DFT results

PBEsol, with the gap widened to HSE06's run on Al2SrC2 (#164), carriers: electrons finished: ion-clamped dielectric constant (Eg increased to the HSE06 value) = 8.6, static dielectric constant ε0 with a scissor correction to the HSE06 gap = 21.1
PBEsol, with the gap widened to HSE06's run on ZnCdPrKS4 (#156), carriers: electrons (remark: 4f levels left out) finished: ion-clamped dielectric constant (Eg increased to the HSE06 value) = 4.9, static dielectric constant ε0 with a scissor correction to the HSE06 gap = 12.6
PBEsol, with the gap widened to HSE06's run on GaSiAsSe (#164) finished: ion-clamped dielectric constant (Eg increased to the HSE06 value) = 8.9, static dielectric constant ε0 with a scissor correction to the HSE06 gap = 10.6
PBEsol, with the gap widened to HSE06's run on chalcopyrite BeGeN2, carriers: holes finished: ion-clamped dielectric constant (Eg increased to the HSE06 value) = 4.8, static dielectric constant ε0 with a scissor correction to the HSE06 gap = 9.0